formula  system  method  remark  (+/0) defect level below the bottom of the conduction band [eV]  (0/-) defect level below the bottom of the conduction band [eV]  (+/0) defect level above the top of the valence band [eV]  (0/-) defect level above the top of the valence band [eV]
nitrogen incorporated in place of oxygen in a low-density amorphous InGaZnO4 network (mass density 5.24 g/cm³)  mean of the values at the individual sites  HSE  a learned potential made the glass; not checked against measurements, and a related check on crystals missed; a single hole may be bound too weakly  1.31  0.83  1.22  1.70